Computed values

[HSE06 on r2SCAN geometries] tellurium-doped InAs (F-43m) with a dopant concentration of 5.6×10²⁰ atoms/cm³ (3.12% of the arsenic replaced), periodic array of neutral dopants, at the undoped r2SCAN+rVV10 lattice, no spin-orbit coupling (remark: this method missed its lab check): computed shift in band-gap energy when the undoped host is given as many electrons, balanced by a uniform positive background charge = -0.036 eV
[rev-vdW-DF2//r2SCAN+rVV10] a-WO₃ with 4.1 OH/nm² (W native oxide model), reaction O-H* + MoOCl4 → O-MoOCl3* + HCl, 1.46 nm² cell (remark: not checked against measurements; one patch of a glass that a learned potential made): ΔEr for forming the adsorbed products from the non-interacting reactants = -0.43 eV, ΔE, separated reactants → separated products = -0.29 eV, desorption energy of the gaseous by-product = 0.14 eV
[rev-vdW-DF2//r2SCAN+rVV10] clean (111) facet of Cu, reaction Ru(tmm)(CO)3 → Ru(CO)3* + tmm* (Ru(tmm)(CO)3 = tricarbonyl(trimethylenemethane)ruthenium) at a full inhibitor layer of benzenethiol (bound by PhSH → C6H5S* + ½ H2; 5.4 per nm²), less one molecule per cell,, 1.48 nm² cell (remark: not checked against measurements; a lower path may exist; includes a rearrangement of the surface; the inhibitors move aside, over an unknown barrier; the top may be a constrained point on the way into the layer): energy of the transition state with respect to the separated reactants = 4.07 eV, ΔETS = ETS(with inhibitor) − ETS(without inhibitor), best site on each surface = 4.07 eV
[r2SCAN-D4//ωB97X-D3(BJ)] the gas-phase dissociation MoMeF → MoMe + F (remark: not checked against measurements): bond cleavage energy at 0 K = 5.19 eV
[transition-state theory on ωB97M-V//r2SCAN+rVV10] a-Ta₂O₅ (4.7 OH/nm²), reaction [C4H9O3P]H* + HfCl4 → [C4H9O3P]HfCl3* + HCl at a full inhibitor layer of butylphosphonic acid (bound by BuPO3H2 + OH* → PC4H10O3* + H2O; 4.7 per nm²), less one molecule per cell,, 1.27 nm² cell, gas at 10 Pa (remark: not checked against measurements; a chelated product may be lower; from a constrained structure, not a true saddle; one patch of a glass that a learned potential made; the products lie above the transition state; the reference layer relaxed to a lower form; the slab has a lower form; with estimated vibrations): log10(r_net / s⁻¹) per site at 150 °C, competing reactions neglected = -0.1, log10(r_net / s⁻¹) per site at 250 °C, competing reactions neglected = 2.8, log10(r_net / s⁻¹) per site at 350 °C, competing reactions neglected = 4.0
[DD-PBE0] substitutional fluorine impurity (F_O) in an amorphous oxide of Ga and Zn in the atomic ratio 1:1, at an O site originally bonded to Ga at 1.92 Å, Ga at 1.96 Å, Zn at 2.00 Å, Zn at 2.21 Å (remark: a learned potential made the glass; not checked against measurements; one site in one model; the ion has left its site, so it's more like an interstitial near a neutral vacancy): E_CBM - E(+1/−1) = 0.03 eV
[PBEsol on r2SCAN+rVV10 geometries] Al/F co-substituted rutile TiO₂ (1 Ti-site Al and 1 O-site F per 8 f.u.), lowest arrangement found, (110) film clamped to the lattice of RuO2, space group Cm, the ideal rutile cell's axes a ≤ b (remark: this method missed its lab check): optical dielectric constant along the a axis = 6.56, high-frequency dielectric constant along b = 6.56, ε∞ (E ∥ c) = 7.16
[r2SCAN+rVV10//rev-vdW-DF2] *MoI₂ → *MoI + *I on Mo(110) predosed with oxygen to 6.2 atoms nm⁻², 1.12 nm² cell (remark: the same calculation in rev-vdW-DF2 missed its lab check on clean surfaces' barriers; the layer rearranges into a higher form than its reference, and a lower one may exist): intrinsic activation energy of the surface step, from the adsorbed reactant = 0.51 eV, Ea of the reverse step, with the products adsorbed apart as the reference = 0.13 eV, transition-state destabilization relative to the clean surface, both energies referenced to the gas (positive = less stable) = 1.33 eV
[B2GP-PLYP-D3(BJ)//ωB97X-D3(BJ)] gaseous RuO(OH)2⁻, doublet, anion of: dihydroxooxoruthenium: electronic energy difference E(quartet) − E(doublet) = 0.59 eV
[DD-r2SCAN] monoclinic HfO2 (P21/c), Os on Hf's site, net spin 2 μB at charge +2 and 3 μB at charge +1 (remark: a lower electronic state was found; such values missed their lab check): FWHM at 0 K of the luminescence from electron capture by a centre of charge +2 = 0.58 eV
[optB88-vdW//rev-vdW-DF2] the reaction Al(CH3)3Cl* + TiCpCl2* → Ti(CH3)CpCl2* + Al(CH3)2Cl* on Al-terminated Al3Ti(110) (remark: the same calculation in rev-vdW-DF2 missed its lab check; only an estimate, as no saddle converged): Ea relative to separately adsorbed reactants = 1.41 eV
[ωB97M-V//ωB97X-D3(BJ)] the gas-phase dissociative electron attachment e⁻ + NbCl5 → NbCl4 + Cl⁻ (remark: not checked against measurements): thermodynamic threshold energy at 0 K = -0.86 eV